- ordered YGa<sub>1.5</sub>Al<sub>0.5</sub> (Cm, no. 8): r2SCAN Al 3p electron count per atom (filled states) 2.1, barycentre of the filled part of the Al 3p band referenced to the Fermi energy -3.09 eV
- La<sub>12</sub>Co<sub>5</sub>Rh (C2/m, no. 12): r²SCAN+rVV10 Rh 4d electron count per atom (filled states) 8.3, barycentre of the filled part of the Rh 4d band referenced to the Fermi energy -2.92 eV
- BaCrO<sub>4</sub> (barium chromate) (Cmcm, no. 63): r2SCAN Ba 5p electron count per atom (filled states) 5.9, Ba 5p-band center vs. VBM (occupied states) -9.70 eV, Cr 3d electron count per atom (filled states) 3.9, Cr 3d-band center vs. VBM (occupied states) -3.32 eV, O 2p electron count per atom (filled states) 4.8, O 2p-band center vs. VBM (occupied states) -1.76 eV
- Ca<sub>4</sub>Cu<sub>5</sub>Si<sub>3</sub> (Cm, no. 8): r2SCAN Cu 3d electron count per atom (filled states) 9.8, barycentre of the filled part of the Cu 3d band referenced to the Fermi energy -3.23 eV, Si 3p electron count per atom (filled states) 3.8, barycentre of the filled part of the Si 3p band referenced to the Fermi energy -2.79 eV
- Lu2NS (P63/mmc): r2SCAN Lu 5d electron count per atom (filled states) 1.7, barycentre of the filled part of the Lu 5d band referenced to the Fermi energy -3.89 eV, Lu 4f electron count per atom (filled states) 14, barycentre of the filled part of the Lu 4f band referenced to the Fermi energy -5.26 eV, N 2p electron count per atom (filled states) 4.1, barycentre of the filled part of the N 2p band referenced to the Fermi energy -4.46 eV
- Ca<sub>6</sub>PdAg<sub>5</sub> (Cmmm, no. 65): r2SCAN Pd 4d electron count per atom (filled states) 9.7, barycentre of the filled part of the Pd 4d band referenced to the Fermi energy -2.76 eV, Ag 4d electron count per atom (filled states) 9.9, barycentre of the filled part of the Ag 4d band referenced to the Fermi energy -5.12 eV
- ordered ZnGa<sub>1.5</sub>Al<sub>0.5</sub> (Cmmm, no. 65): r2SCAN Zn 3d electron count per atom (filled states) 10, barycentre of the filled part of the Zn 3d band referenced to the Fermi energy -7.82 eV, Ga 4s electron count per atom (filled states) 1.2, barycentre of the filled part of the Ga 4s band referenced to the Fermi energy -5.94 eV, Ga 4p electron count per atom (filled states) 2.2, barycentre of the filled part of the Ga 4p band referenced to the Fermi energy -4.52 eV
- V<sub>9</sub>O<sub>21</sub>(PO<sub>4</sub>) (I-4, no. 82): r2SCAN V 3d electron count per atom (filled states) 2.9, V 3d-band center vs. VBM (occupied states) -3.76 eV, P 3p electron count per atom (filled states) 1.0, P 3p-band center vs. VBM (occupied states) -5.74 eV, O 2p electron count per atom (filled states) 4.7, O 2p-band center vs. VBM (occupied states) -2.81 eV
- Rb<sub>2</sub>CeAcS<sub>4</sub> (P2/m, no. 10): r²SCAN+rVV10 Rb 4p electron count per atom (filled states) 6.0, Rb 4p-band center vs. VBM (occupied states) -11.68 eV, Ce 5d electron count per atom (filled states) 1.7, Ce 4f electron count per atom (filled states) 1.2, Ce 4f-band center vs. VBM (occupied states) -0.28 eV, Ac 6d electron count per atom (filled states) 1.8
- RbLaMgBr<sub>6</sub> (P-31c, no. 163): r²SCAN+rVV10 Rb 4p electron count per atom (filled states) 6.0, Rb 4p-band center vs. VBM (occupied states) -8.69 eV, La 5d electron count per atom (filled states) 1.6, La 4f electron count per atom (filled states) 0.2, La 4f-band center vs. VBM (occupied states) -0.48 eV, Br 4p electron count per atom (filled states) 5.6
- Pr<sub>2</sub>ThS<sub>5</sub> (Pnma, no. 62): r2SCAN Pr 5d electron count per atom (filled states) 1.7, Th 6d electron count per atom (filled states) 2.3, Th 5f electron count per atom (filled states) 0.7, Th 5f-band center vs. VBM (occupied states) -1.46 eV, S 3p electron count per atom (filled states) 4.6, S 3p-band center vs. VBM (occupied states) -1.98 eV
- SrZn(AsO<sub>4</sub>)(OH) (P2<sub>1</sub>2<sub>1</sub>2<sub>1</sub>, no. 19): r2SCAN Zn 3d electron count per atom (filled states) 9.9, Zn 3d-band center vs. VBM (occupied states) -4.16 eV, H 1s electron count per atom (filled states) 0.3, H 1s-band center vs. VBM (occupied states) -6.26 eV, As 4s electron count per atom (filled states) 0.5, As 4s-band center vs. VBM (occupied states) -8.59 eV
- Ba<sub>3</sub>SrRe<sub>2</sub>N<sub>6</sub> (P-3m1, no. 164): r2SCAN Ba 5p electron count per atom (filled states) 6.0, Ba 5p-band center vs. VBM (occupied states) -12.47 eV, Re 5d electron count per atom (filled states) 4.7, Re 5d-band center vs. VBM (occupied states) -3.13 eV, N 2p electron count per atom (filled states) 4.3, N 2p-band center vs. VBM (occupied states) -2.30 eV
- K2LiAlP2 (Ibam): r2SCAN K 3p electron count per atom (filled states) 6.0, K 3p-band center vs. VBM (occupied states) -14.52 eV, Al 3p electron count per atom (filled states) 1.9, P 3p electron count per atom (filled states) 4.5, P 3p-band center vs. VBM (occupied states) -1.63 eV
- monoclinic Cl$_4$K$_2$RbTl (#10): r²SCAN+rVV10 Rb 4p electron count per atom (filled states) 6.0, Rb 4p-band center vs. VBM (occupied states) -8.98 eV, K 3p electron count per atom (filled states) 6.0, K 3p-band center vs. VBM (occupied states) -11.65 eV, Tl 6s electron count per atom (filled states) 1.9, Tl 6s-band center vs. VBM (occupied states) -2.93 eV
- NaLaMgPoO<sub>6</sub> (P2<sub>1</sub>/m, no. 11): r2SCAN O 2p electron count per atom (filled states) 5.0, O 2p-band center vs. VBM (occupied states) -1.72 eV